crystal, case, method, remark, d_min(Al–O) [angstrom], longest Al–O bond length [angstrom], d(Al–S_ads) [angstrom]
"(1-102) face of alpha-phase Al2O3, hydroxylated to 4.1 terminally bound and 4.1 bridge-bonded OH per nm²", "surface Al atom (bonded to 5 O, and to S of the adsorbate; 1.6 Å below the adsorbate-free surface's top heavy atom) beside intact adsorbed EtSH, surface concentration Γ = 0.82 nm⁻²", r2SCAN+rVV10, "at best metastable, as a reacted form is lower", 1.78, 2.00, 2.44